DFT results

crystal & symmetry & functional & calculated direct gap E$_g$^dir [eV] \\
\hline
Bi$_2$SnTe$_4$ & R$\bar{3}$m & HSE06 & 0.66 \\
SiTeS & P21/c & HSE06 & 2.80 \\